crystal, symmetry, system, method, surface energy γ [J m-2]
zinc gallium tin arsenide ZnGa2SnAs4, No. 121, (102)-oriented surface, r2SCAN+rVV10, 0.84
Cs2CdGeSe4 (101) surface, No. 29, -, r2SCAN+rVV10, 0.38
Ba3CaTe2S3 (11-20) surface, No. 176, -, r2SCAN+rVV10, 0.52
Mg2GaSbTe2 (10-10) surface, No. 156, -, r2SCAN+rVV10, 0.62
tetragonal dimolybdenum boride (103) surface, -, -, r2SCAN, 3.23
ordered Ta0.5Nb0.5B2 (10-13) surface, No. 191, -, r2SCAN, 2.15
intermetallic W2MoTc (221) surface, No. 225, -, PBEsol, 3.46
intermetallic Sc2Ti2ReIn (103) surface, No. 123, -, PBEsol, 1.69
Ni2Cr2Ge2O9 (01-12) surface, No. 165, -, r2SCAN+U, 1.48
K5Re(CN)6 (110) surface, No. 12, -, r2SCAN+rVV10, 0.46
ternary skutterudite Ge3Ir2Se3 (10-14) surface, No. 148, -, r2SCAN, 1.16
CsW3Br3Cl4 (10-11) surface, No. 146, -, r2SCAN, 0.10
magnesium rhodium antimonide Mg2Rh3Sb, No. 166, (11-20)-oriented surface, PBEsol, 1.41
ZnGe4Te5, P3m1, (01-12) surface, r2SCAN+rVV10, 0.45
Ir2Si3Te3, R-3, (10-11) surface, r2SCAN+rVV10, 1.19
TiWIr2Pt2Zn2, P-4m2, (113) surface, r2SCAN, 2.13
mercury antimonide HgSb2, No. 33, (110)-oriented surface, r2SCAN, 0.19
intermetallic Hf2Ni (001) surface, No. 140, NSP calculation, r2SCAN, 2.18
intermetallic AgCd3 (010) surface, No. 59, -, r2SCAN, 0.67
aluminum(I) oxide (131) surface, No. 69, -, r2SCAN+rVV10, 0.66
(SF3)(BF4), P63mc, (10-11) surface, r2SCAN+rVV10, 0.17
CdInGaSnP4 (010) surface, No. 16, -, r2SCAN+rVV10, 1.00
CsNaY3(O2)F9 (0001) surface, No. 187, -, r2SCAN+rVV10, 0.66
C10H17 (110) surface, No. 2, -, r2SCAN+rVV10, 0.11